{"compound": "C10H6Al2F4N4", "space_group": "C2/m", "method": "r2SCAN+D3(BJ)", "calculated bandgap energy [eV]": 3.92}
{"compound": "TaNbBi2P2", "space_group": "Pm, #6", "method": "optB86b-vdW", "calculated bandgap energy [eV]": 0.00}
{"compound": "Sn3Pb3STe5", "space_group": "Cm, #8", "system": "(001) plane strained biaxially by -2.4%, remaining dimensions unchanged", "method": "DFT (r2SCAN)", "calculated bandgap energy [eV]": 0.45}
{"compound": "LiLa2AgO2Te2", "space_group": "P-4m2, #115", "method": "WC", "calculated bandgap energy [eV]": 1.73}
{"compound": "As2S3", "space_group": "P21/m", "method": "PBEsol+D3(BJ)", "calculated bandgap energy [eV]": 0.62, "experiment": "As2S3 (amorphous): optical gap = 2.32 eV (300 K, liquid quenched)"}
{"compound": "C8H8N2O2", "space_group": "C2/c, #15", "system": "under 4.5 GPa pressure", "method": "r2SCAN+D4", "calculated bandgap energy [eV]": 2.38}
{"compound": "MgHf2N", "space_group": "C2/m, #12", "method": "MS0", "calculated bandgap energy [eV]": 0.00}
{"compound": "HfFe4Zn2Ge", "space_group": "P4/mmm, #123", "method": "DFT-PBEsol", "remark": "doubtful: it relaxed to a cell whose proportions differ from the given one's by over 8%", "calculated bandgap energy [eV]": 0.00}
{"compound": "ZrTi2SnS8", "space_group": "P3m1, #156", "method": "SCAN0", "calculated bandgap energy [eV]": 2.12}
{"compound": "InSiGe2C3N", "space_group": "Pm, #6", "system": "constrained to the GaSiGe2C3N lattice", "method": "DFT (r2SCAN)", "calculated bandgap energy [eV]": 2.47}
{"compound": "ScCo2", "space_group": "Fd-3m, #227", "method": "optB86b-vdW", "calculated bandgap energy [eV]": 0.00, "experiment": "band gap = 0 eV (MgCu2 type, a metal, no gap)"}
{"compound": "Nb2O5", "space_group": "Pmma, #51", "method": "hybrid DFT (HSE06)", "calculated bandgap energy [eV]": 2.70, "experiment": "Nb2O5 (phase not stated): band gap = 3.48 eV"}